First-principles data

Formula, Space group, Theory, Volume [Å³ per atom]
Al2RhMn, "P4/mmm, No. 123", r2SCAN meta-GGA, 13.4